Computed values

HZO (Pc), silicon–tungsten complex (Si_Hf–W_Hf), polar orthorhombic phase, Hf and Zr in alternate (001) planes, charge +1, spin 1/2, about C1 symmetry, nucleus: W with 7 O at 1.87 to 2.36 Å, part of the defect and with the most spin / PBEsol on HSE06 geometries (remark: transition-metal guests' couplings missed their lab check; much of the isotropic part may be the PAW potential's error; the PAW potential made test molecules' isotropic parts too large; the orbital term is left out, and may be large; the isotropic part lacks core polarization) / isotropic component of the ¹⁸³W hyperfine interaction: -114 MHz
IGZO (P2/m), tungsten–vacancy complex (W_In–V_Ga), Ga and Zn ordered in rows, charge -1, spin 1/2, on the In site with 6 O at a mean 2.19 Å, about C1 symmetry, nucleus: W with 6 O at 1.80 to 2.10 Å, part of the defect and with the most spin / HSE (remark: transition-metal guests' couplings missed their lab check; sensitive to the k-mesh; much of the isotropic part may be the PAW potential's error; the PAW potential made test molecules' isotropic parts too large; the orbital term is left out, and may be large; the isotropic part lacks core polarization; in a test radical the isotropic part was over 25% off the all-electron value) / isotropic component of the ¹⁸³W hyperfine interaction: -114 MHz
monoclinic HfO2 (P21/c), La on Hf's site next to W on Hf's site, charge +2, spin 1/2, about C1 symmetry, nucleus: W with 7 O at 1.83 to 2.23 Å, part of the defect, 4.6 Å from the atom with the most spin / HSE (remark: transition-metal guests' couplings missed their lab check; the PAW potential made test molecules' isotropic parts too large; the isotropic part lacks core polarization; in a test radical the isotropic part was over 25% off the all-electron value) / isotropic component of the ¹⁸³W hyperfine interaction: -0.14 MHz